Calculated properties

compound, space group, system, theory, result
NiTiO3, R3c, -2% biaxial strain in the (0001) plane, PET-OMat-S (machine-learned potential), "energy relative to the unstrained cell 8.659 meV/atom; mean in-plane stress, positive in tension -6.851 GPa"
Mg₄S₃Te, "Pm, monoclinic", uniaxial [010] strain of +1.5%, PET-MAD-S 1.6 (machine-learned potential), "energy relative to the unstrained cell 0.899 meV/atom; uniaxial stress, positive in tension 0.741 GPa"
chalcopyrite CdGeP2, I-42d, +1.5% uniaxial strain along [100], DFT (PBEsol), "energy relative to the unstrained cell 1.060 meV/atom; uniaxial stress, positive in tension 1.069 GPa"
Cd₄SSe₂Te, "P3m1, trigonal", -0.5% biaxial strain parallel to (0001), DFT (PBE), "energy relative to the unstrained cell 0.435 meV/atom; mean in-plane stress, positive in tension -0.380 GPa"
Al₄Se₃S, "P3m1, trigonal", "(0001) plane strained biaxially by +1.6%, remaining dimensions unchanged", PBE+D3(BJ), "energy relative to the unstrained cell 4.370 meV/atom; mean in-plane stress, positive in tension 1.853 GPa"
PbAl₂S₄, "Cccm, orthorhombic", "(001) plane strained biaxially by +2%, remaining dimensions unchanged", PET-OMat-S (machine-learned potential), "energy relative to the unstrained cell 5.821 meV/atom; mean in-plane stress, positive in tension 1.857 GPa"
Li₂GaAlO₄, "C2/m, monoclinic", "(001) plane strained biaxially by +2%, remaining dimensions unchanged", SevenNet-l3i5 (machine-learned potential), "energy relative to the unstrained cell 6.501 meV/atom; mean in-plane stress, positive in tension 5.673 GPa"
Sn₂GeSe₃, "P3̄m1, trigonal", "(101̄0) plane strained biaxially by +3%, remaining dimensions unchanged", DFT (PBEsol), "energy relative to the unstrained cell 17.73 meV/atom; mean in-plane stress, positive in tension 3.671 GPa"
rutile SnO2, P42/mnm, +1.5% uniaxial strain along [100], PW91, "energy relative to the unstrained cell 0.926 meV/atom; uniaxial stress, positive in tension 1.676 GPa"
In2AsSb, P3m1, +1% biaxial strain in the (0001) plane, SevenNet-l3i5 (machine-learned potential), "energy relative to the unstrained cell 1.451 meV/atom; mean in-plane stress, positive in tension 0.704 GPa"
La₂NiZnS₆, "R3̄, rhombohedral", "(0001) plane strained biaxially by +3%, remaining dimensions unchanged", SevenNet-0 (machine-learned potential), "energy relative to the unstrained cell 19.13 meV/atom; mean in-plane stress, positive in tension 4.878 GPa"
Ga₅AlN₆, "P3m1, trigonal", uniaxial [112̄0] strain of +1%, GFN1-xTB (tight binding), "energy relative to the unstrained cell 0.577 meV/atom; uniaxial stress, positive in tension 1.430 GPa"
Ga₂SeS, -, "2D sheet, biaxially strained in plane by +3%", PET-OMAD-S+D3(BJ) (machine-learned potential), "energy relative to the unstrained cell 14.76 meV/atom; mean in-plane stress, positive in tension 2.614 N/m"
2H-SiGe, -, +2.4% biaxial strain parallel to (0001), DFT-LDA, "energy relative to the unstrained cell 15.22 meV/atom; mean in-plane stress, positive in tension 4.723 GPa"
TiGeSiO₆, "P2, monoclinic", "-3% uniaxial deformation along [010], cell otherwise fixed", DFT (PBEsol), "energy relative to the unstrained cell 6.944 meV/atom; uniaxial stress, positive in tension -4.130 GPa"
Ta₆NbC₇, "Immm, orthorhombic", -1% biaxial strain parallel to (001), MACE-MPA-0 (machine-learned potential), "energy relative to the unstrained cell 5.046 meV/atom; mean in-plane stress, positive in tension -7.328 GPa"
rutile-type zirconium dioxide, -, -0.75% biaxial strain parallel to (001), DFT (PBE), "energy relative to the unstrained cell 1.522 meV/atom; mean in-plane stress, positive in tension -2.482 GPa"
tetragonal perovskite BTO, -, uniaxial [001] strain of -1%, vdW-DF-C09, "energy relative to the unstrained cell 0.562 meV/atom; uniaxial stress, positive in tension -1.311 GPa"
AlInN2, R-3m, +0.75% uniaxial strain along [0001], PET-OMat-S (machine-learned potential), "energy relative to the unstrained cell 0.752 meV/atom; uniaxial stress, positive in tension 3.022 GPa"
In₄AlAs₅, "I4̄m2, tetragonal", uniaxial [100] strain of -2.4%, optB88-vdW, "energy relative to the unstrained cell 3.812 meV/atom; uniaxial stress, positive in tension -1.807 GPa"
Cr₂MnSb₃, "P3̄m1, trigonal", -1% biaxial strain parallel to (0001), SevenNet-l3i5 (machine-learned potential), "energy relative to the unstrained cell 1.312 meV/atom; mean in-plane stress, positive in tension -1.018 GPa"
Hf₃ZrO₈, "P4̄m2, tetragonal", +1% biaxial strain parallel to (100), DFT (PBEsol), "energy relative to the unstrained cell 1.825 meV/atom; mean in-plane stress, positive in tension 2.883 GPa"
GeBi₄Te₇, "P3̄m1, trigonal", +3% biaxial strain parallel to (0001), DFT-LDA, "energy relative to the unstrained cell 12.13 meV/atom; mean in-plane stress, positive in tension 1.982 GPa"
hexagonal-diamond germanium, "P6₃/mmc, hexagonal", uniaxial [112̄0] strain of -0.5%, Tersoff (force field), "energy relative to the unstrained cell 0.253 meV/atom; uniaxial stress, positive in tension -0.717 GPa"